Calculated properties

compound  space group  case  functional  conduction band minimum below the vacuum level [eV]  experiment
CuAlTeSe(11-1)  Cc  Te-terminated, with Al, Te and Al beneath, from the bulk band edges  DFT-HSE06  3.5  -
BaZn(CO3)F2  P63/m  (10-10) surface, ending in half a plane of Ba over O, from the bulk band edges  DFT-HSE06  0.1  -
AlVO4 (aluminum vanadate)  P-1  (010)-oriented surface, O-terminated, with AlVO (out of Al2VO2), O and O beneath, from the bulk band edges  DFT-r2SCAN  4.4  -
ordered Mg0.125Zn0.875O(001)  Cm  Zn2O2-terminated, with MgZnO2 beneath, from the bulk band edges  DFT-r2SCAN  4.8  -
Cu10Hg3Zn2Sn5S20(001)  C2  terminated by half a layer of Hg, with S, Cu, S, Sn, S, Cu, S, Hg, S, Cu, S, Sn and S beneath, from the bulk band edges  DFT-r2SCAN  4.9  -
CdS (cadmium sulfide)  P63mc  (21-30)-oriented surface, CdS-terminated, with CdS beneath, from the bulk band edges  r²SCAN+rVV10  4.9  CdS (wurtzite, P63mc): electron affinity 4.73 eV
BaNbO3(10-11)  P63/mmc  BaO3-terminated, with BaO beneath, from the bulk band edges  DFT-HSE06  2.0  -
CaV2O4(001)  C2221  O-terminated, with V beneath, from the bulk band edges  DFT-HSE06  2.3  -